With transition-state theory on rev-vdW-DF2//r2SCAN+rVV10, we obtain for the reaction O-H* + Mo(cht)(CO)3 → O-Mo(CO)3(cht·H)* (Mo(cht)(CO)3 = tricarbonyl(cycloheptatriene)molybdenum) at a full inhibitor layer of bis(dimethylamino)dimethylsilane (bound by SiMe2(NMe2)2 + H* → SiC4H12N* + C2H7N; 2.1 per nm²), less one molecule per cell, on a-SiO2 with an OH site density of 4.1 sites/nm² (lateral cell area 1.45 nm², under 10 Pa of gas) (remark: not checked against measurements; a lower path may exist; one patch of a glass that a learned potential made; the product can fall back, so it assumes a further step that takes 1 s; the reference layer relaxed to a lower form; the slab has a lower form; with estimated vibrations) a base-10 logarithm of the per-site net rate in s⁻¹ at 150 °C, assuming no competing reactions of -15.3, a base-10 logarithm of the per-site net rate in s⁻¹ at 250 °C, assuming no competing reactions of -15.1 and a base-10 logarithm of the per-site net rate in s⁻¹ at 350 °C, assuming no competing reactions of -15.0.
With r2SCAN, we obtain for F occupying the oxygen site in underdense a-InGaZnO4 (ρ = 4.75 g cm⁻³) (host O site with Ga/In/In/Zn neighbours originally at 1.88/2.10/2.22/2.47 Å, EF at CB minimum, w.r.t. ½F2 and ½O2) (remark: a learned potential made the glass; not checked against measurements; one site in one model; may include the glass's own relaxation) an energy required to form the defect in charge state +1 of -0.77 eV.